Computed values

| Compound | Space group | Theory | net magnetic moment μ [Bohr magnetons per atom] |
|---|---|---|---|
| FeMg<sub>14</sub>CaO<sub>16</sub> | Pmmm | r2SCAN+U | 0.00 |
| FeCo2 | P4/mmm | DFT-r2SCAN | 2.21 |
| BeZn<sub>3</sub>Te<sub>4</sub> | I-42m | DFT-r2SCAN | 0.00 |
| AlInCdS<sub>4</sub> | I-4 | r2SCAN+rVV10 | 0.00 |